Computed values

cubic ruthenium monoaluminide [Pm3̄m] (fully relaxed (112)[1̄1̄1] shear deformation) was studied in r²SCAN, where its distance between the Ru-Ru neighbours that the load stretches most (at 0% shear strain) equals 2.981 Å, its distance between the Ru-Ru neighbours that the load stretches most (at 1.4% shear strain) equals 3.003 Å, its distance between the Ru-Ru neighbours that the load stretches most (at 3.5% shear strain) equals 3.038 Å, its distance between the Ru-Ru neighbours that the load stretches most (at 7% shear strain) equals 3.098 Å, its distance between the Ru-Ru neighbours that the load stretches most (at 10.5% shear strain) equals 3.160 Å and its distance between the Ru-Ru neighbours that the load stretches most (at 14% shear strain) equals 3.224 Å.